monoclinic thallium zirconium bromide (Tl2ZrBr6) in C2/m / r2SCAN / conduction-band effective mass 1.59 m_0
cubic LiTaIrGa intermetallic in F-43m / LMBJ / conduction-band effective mass 0.35 m_0
In3GaAl2N6 in P3m1 / r2SCAN / conduction-band effective mass 0.14 m_0
tetragonal strontium silver selenide (SrAg2Se2) in I4/mmm / N12 / conduction-band effective mass 0.08 m_0
tetragonal CaSnO2S in P4mm / rMS-RPBEl / conduction-band effective mass 0.16 m_0
Zn3PCl3 in Pm / r²SCAN+SOC / conduction-band effective mass 0.30 m_0
hexagonal magnesium copper phosphide (MgCuP) in P6_3mc / r2SCAN / conduction-band effective mass 0.35 m_0
monoclinic strontium zinc cadmium oxide (Sr2Zn3CdO6) in C2 / PBEsol / conduction-band effective mass 0.25 m_0
cubic Ba3GeO5 in P-43m / HSE06 / conduction-band effective mass 0.40 m_0
HgIn4As4Se in R3m / HISS / conduction-band effective mass 0.04 m_0
monoclinic WMoTeSe3 in Pm / rev-vdW-DF2 / conduction-band effective mass 0.64 m_0
trigonal strontium manganese chloride (SrMn2Cl6) in P-31m / HSE06 / conduction-band effective mass 1.43 m_0
ScAlN2 in R3m, at 4 GPa / LDA (remark: doubtful) / conduction-band effective mass 1.58 m_0
rhombohedral Al2B4N5P in R3 / N12 / conduction-band effective mass 1.05 m_0
half-Heusler TiRhSb in F-43m / HLE17 / conduction-band effective mass 0.65 m_0
trigonal magnesium cadmium phosphide (Mg2CdP2) in P3m1 / TASK / conduction-band effective mass 0.30 m_0
rhombohedral strontium lanthanum tin oxide (SrLa2SnO6) in R3 / r²SCAN+rVV10 / conduction-band effective mass 0.55 m_0
triclinic Ag2GaBSSe3 in P1 / r2SCAN / conduction-band effective mass 0.16 m_0
tetragonal potassium sodium telluride (KNa3Te2) in P-4m2 / HLE16 / conduction-band effective mass 0.36 m_0
monoclinic cesium potassium thallium iodide (CsK2Tl3I6) in Cm / SG4 / conduction-band effective mass 0.37 m_0
orthorhombic ScNbO4 (scandium orthoniobate) in Pnc2 / HISS / conduction-band effective mass 2.14 m_0
orthorhombic RuAsP in Pmn2_1 / r2SCAN / conduction-band effective mass 0.70 m_0
CaAl2Se3S in Ccc2 / PBEsol / conduction-band effective mass 0.43 m_0
monoclinic CdSn2O2Br2 in C2/m / r²SCAN+rVV10 / conduction-band effective mass 0.44 m_0